Simulation summary

When the gas-phase reaction AlH(CH3)Cl → Al(CH3) + HCl is calculated with PBE0-D3(BJ) (remark: the same calculation in ωB97M-V missed its lab check on main-group barriers), the activation enthalpy at 298 K (one step) is 278.3 kJ/mol and the entropy change on activation at 298 K and 1 bar, one step is 0 J/(mol K).
When a surface Ti atom (bonded to 6 O, and to F of the adsorbate; 1.5 Å below the adsorbate-free surface's top heavy atom) beside reacted F2 (split into 2 × F (on Ti)) on clean anatase TiO$_{2}$(101) (θ = 0.86 nm⁻²) is calculated with r2SCAN ΔSCF on r2SCAN+rVV10 geometries (remark: its lab check passed, but had no case like this; other products may be lower; less sure for a transition metal in a compound), the Ti 2p3/2 CLS relative to the substrate component is 0.28 eV, the ΔBE_initial(Ti 2p3/2) vs. substrate peak is 0.26 eV and the Ti 2p3/2 final-state shift vs. the substrate line is 0.02 eV.
When a single Ir adatom on chlorinated monoclinic HfO2(-111), with 2.3 terminal Cl and 6.9 bridging Cl per nm² (allowing chemical reaction with the surface) is calculated with rev-vdW-DF2 (remark: the same calculation in r2SCAN+rVV10 missed its lab check; it reacts with the surface, and a lower structure may well be missing), the E$_{bind}$ vs. free atom (> 0 if bound) is 4.32 eV.
We ran r2SCAN+rVV10 on r2SCAN geometries on bismuth interstitial in methylated silica glass (SiCOH) with two methyls per three silicon atoms (net charge -1, Fermi energy at midgap, cell average over ground-state sites) (remark: not checked against measurements; the glass is a bond-switching model) and found that its solution energy referenced to bulk Bi is 3.99 eV and its dissolution energy with respect to a free Bi atom is 1.44 eV.
When gaseous IrH2F (name: fluorodihydridoiridium) is calculated with ωB97M-V//ωB97X-D3(BJ), the energy change on structural relaxation of the cation after vertical ionization is -0.25 eV and the ΔE$_{relax}$ (anion, neutral geometry → anion geometry) is -1.14 eV.
When an In atom (neighbours O at 2.09, 2.15, 2.55 and 2.64 Å; nearest metal In at 3.14 Å; 2.6 Å from the defect) with the most spin in its sphere at an O vacancy holding one H (charge 0; as H on metal; the missing O was bonded to 1 In and 2 Zn; nearest metals Zn at 1.8 Å, Zn at 1.8 Å, In at 2.6 Å, Ga at 3.3 Å and Ga at 3.7 Å) in a-In–Ga–Zn–O with cation ratio In:Ga:Zn = 1:2:1 is calculated with LAK on r2SCAN geometries (remark: not checked against measurements; a learned potential made the glass; the isotropic part lacks core polarization; this form is never the stable one in HSE06), the ¹¹⁵In Fermi contact hyperfine coupling is 8607 MHz, the principal value of A(¹¹⁵In) with the smallest magnitude is 8523 MHz, the principal value of A(¹¹⁵In) with the second-largest magnitude is 8533 MHz and the strongest principal hyperfine coupling to the indium-115 nucleus is 8766 MHz.
We ran r2SCAN+rVV10 on one H2 molecule in InGaZnO$_{4}$ with an amorphous structure (min.-energy site, 1 cell, d(center–nearest atom) = 2.5 Å in pristine glass, min. contact d(H···O) = 2.20 Å) (remark: not checked against measurements; a learned potential made the glass; for the intact gas, which may also react with the glass) and found that its solution energy (relative to the free gas, negative if bound) is -0.11 eV and its change in zero-point energy on dissolution is 0.11 eV.
When vacancy-compensated Gd-doped Pca2₁ HfO$_{2}$, Gd on 6.25% of cation sites and vacancies on 1.56% of O sites (biaxially strained (-1%) (001) film, one Hf$_{30}$Gd$_{2}$O$_{63}$ special quasi-random supercell, monodomain state, direction 1 the long axis and direction 3 the polar axis, with P measured from fluorite) is calculated with r²SCAN (remark: not checked against measurements), the piezoelectric coefficient e$_{33}$ is -1.00 C m⁻², the piezoelectric coefficient e$_{31}$ is -1.20 C m⁻², the piezoelectric coefficient e$_{32}$ is -1.39 C m⁻², the piezoelectric coefficient e$_{15}$ is -0.14 C m⁻² and the piezoelectric coefficient e$_{24}$ is 0.67 C m⁻².
When Zn at the coincidence interface of Cu(111) with two sheets of graphene (1 solute per 0.66 nm², 12:13 surface-cell coincidence, twist 16.1°, graphene strain -1.5% and -1.5%) is calculated with r2SCAN+rVV10 (remark: not checked against measurements; an idealized interface, with no sites tried inside the graphene), the fracture-surface segregation energy of a solute in Cu, from a bulk substitutional site to the Cu fracture surface, negative if bound is -0.25 eV.
When the gas-phase dissociative electron attachment e⁻ + HfHF3 → HfF3⁻ + H is calculated with r2SCAN-D4//ωB97X-D3(BJ) (remark: not checked against measurements), the reaction threshold energy from thermochemistry at 0 K is 2.27 eV.
We ran HSE06-D3(BJ)//r2SCAN+rVV10 on the reaction MoOCl3* + H2 → MoHOCl2* + HCl on amorphous Al2O3 with 7.2 OH per nm², carrying the product of O-H* + MoOCl4 → O-MoOCl3* + HCl (1.11 nm² cell) (remark: not checked against measurements; one patch of a glass that a learned potential made; the slab has a lower form) and found that its activation energy E$_{a}$ referenced to the adsorbed state is 1.09 eV, its E$_{TS}$ relative to the separated reactants is 0.94 eV, its ΔE, separated reactants → adsorbed products is 0.52 eV, its reaction energy between isolated reactants and isolated products is 0.84 eV and its energy of desorption of the volatile product is 0.32 eV.
When the Ti vacancy on Al-terminated D022 Al3Ti(110) (bulk-truncated surface, most stable termination) is calculated with RPBE (remark: not checked against measurements; its lowest form is Al vacancy plus Al on Ti's site; uses lower magnetic states in which it wasn't relaxed), the effective formation energy for the stoichiometric composition of the bulk at 300 °C, relative to that bulk is 1.56 eV.